DFT results

La4BiSb2Se (P2/m) by r2SCAN+rVV10 -> La 5d electron count per atom (filled states) 2.0, La 4f electron count per atom (filled states) 0.2, La 4f-band center vs. E_F (occupied states) -1.91 eV, Bi 6s electron count per atom (filled states) 1.5, Bi 6s-band center vs. E_F (occupied states) -10.79 eV, Bi 6p electron count per atom (filled states) 3.7